HSE06 run on α-GaN, iron-on-gallium substitution adjacent to a hydrogen interstitial (Fe_Ga–H_i), charge 0, spin 2, about Cs symmetry, nucleus: Ga with 4 N at 1.93 to 1.96 Å, 2.75 Å from the atom with the most spin, mean of 2 alike (remark: the isotropic part lacks core polarization) finished: isotropic hyperfine parameter a(⁶⁹Ga) = 4.93 MHz, anisotropic part (A∥ − a_iso)/2 of the ⁶⁹Ga hyperfine interaction = 0.66 MHz